crystal & space group & functional & remark & calculated VBM–CBM gap [eV] \\
\hline
La$_3$Ni$_4$ & Immm & r2SCAN meta-GGA & - & 0.00 \\
MnInSn$_2$S$_5$ & P2$_1$ & HSE06 hybrid DFT & - & 0.58 \\
Tl$_4$CdU$_3$O$_{12}$ & Im$\bar{3}$m & HSE06 hybrid DFT & - & 2.99 \\
LiLa$_2$ScS$_5$ & Cmc2$_1$ & HSE06 hybrid DFT & - & 1.61 \\
Ni$_2$AsSe$_3$ & P$\bar{3}$m1 & HSE06 hybrid DFT & - & 0.00 \\
C$_{17}$H$_{14}$Cl$_2$O$_4$ & P$\bar{1}$ & HSE06 hybrid DFT & - & 5.00 \\
KSrTbBr6 & P-31c & HSE06 hybrid DFT & 4f levels left out & 5.65 \\
La3GaSe2 & Immm & HSE06 hybrid DFT & - & 0.00 \\
Bi$_2$FeGaO$_6$ & P2$_1$/c & r²SCAN+U & - & 2.15 \\
GdCu$_2$O$_4$ & I4$_1$/a & HSE06 hybrid DFT & - & 1.85 \\
Sr$_4$Pd$_5$PtP$_6$ & Immm & HSE06 hybrid DFT & - & 0.00 \\
Ca$_2$Ga$_2$GeO$_7$ & P2$_1$ & HSE06 hybrid DFT & - & 4.99 \\